Simulation summary

1. Li2AgPb [F-43m]: PBEsol elastic constant C44 39.38 GPa, polycrystalline Poisson's ratio ν (Hill average) 0.319
2. NbZrV₂Si₄ [Pmm2, #25]: PBE (remark: doubtful: it includes the strain energy of another functional's geometry) formation enthalpy -0.3 eV/atom